Simulation summary

r2SCAN+rVV10 predicts that the reaction P-O + CH3OH → P-OCH3 + H-O of one molecule with one P-O bond in phosphosilicate glass with one P to eight Si (modelled as Si32P4O74) (at one 1.59 Å bond picked for a low transition state, with the attacked P bonded to 4 O, and the leaving O to 1 P and 1 Si at an angle of 136° to the bond, with the molecule beside it, before it reacts) (remark: the glass is a bond-switching model) has a Bader charge on P at the site of attack of 3.76 e, a leaving O Bader charge of -1.60 e, an AIM charge on the oxygen atom from the reactant molecule of -1.16 e and a QTAIM charge of the transferred H atom of 0.60 e.
r2SCAN+rVV10 gives the reaction P-O + HCl → P-Cl + H-O of one molecule with one P-O bond in BPSG (Si<sub>28</sub>B<sub>6</sub>P<sub>4</sub>O<sub>75</sub> model, Si:B:P = 14:3:2) (encounter complex before reaction at one bond taken as typical, 1.56 Å long, attacked P 4-fold coordinated by O, leaving O attached to 1 P and 1 Si at 147° from the bond) (remark: the glass is a bond-switching model) a Bader charge on P at the site of attack of 3.79 e, a leaving O Bader charge of -1.63 e, an AIM charge on the chlorine atom from the reactant molecule of -0.46 e and a QTAIM charge of the transferred H atom of 0.43 e.